With r²SCAN, we obtain for B substituting for Si at the coincidence interface of Si-terminated CoSi2(111) with bcc Ta(110) (one solute atom per 1.22 nm², matched at 5:8 surface cells, rotated by 24.7°, Ta strained by 0.5% and -1.5%) (remark: not checked against measurements; an idealized interface, with no sites tried inside the Ta; the conductor would break within itself first) a surface segregation energy of the solute from a substitutional site in bulk CoSi₂ to the Ta fracture surface, negative when segregation is favorable of -0.57 eV.